{"compound": "clean W(110)", "system": "reaction HfCp(NMe2)3 → Hf(C5H5)(NMe2)2* + NMe2* (HfCp(NMe2)3 = (cyclopentadienyl)tris(dimethylamido)hafnium) at a full inhibitor layer of trimethylamine (bound by NMe3 → C3H8N* + ½ H2; 3.4 per nm²), less one molecule per cell,, 1.48 nm² cell, gas at 10 Pa", "method": "transition-state theory on r2SCAN+rVV10", "remark": "not checked against measurements; from a constrained structure, not a true saddle; the final products' energy is unknown; the inhibitors move aside, over an unknown barrier; with estimated vibrations", "log10 of the net rate per site in s⁻¹, ignoring competing reactions (150 °C)": -33.7, "log10 of the net rate per site in s⁻¹, ignoring competing reactions (250 °C)": -28.6, "log10 of the net rate per site in s⁻¹, ignoring competing reactions (350 °C)": -25.1}